formula & space group & functional & HSE06 frequency of the strongest IR mode [1/cm] & maximum IR mode intensity calculated with HSE06 [km/mol per formula unit] & summed intensity of all IR-active modes per unit volume with the HSE06 hybrid functional [km/mol per Å³] & fraction of the total IR intensity in the strongest line (HSE06) [%] & maximum phonon frequency ω$_{max}$ at Γ (HSE06, no NAC) [1/cm] \\
\hline
Ga$_{6}$SbIO$_{14}$F$_{2}$ & C2/m, monoclinic & HSE06 hybrid DFT & 526 & 3123 & 63.69 & 20 & 823 \\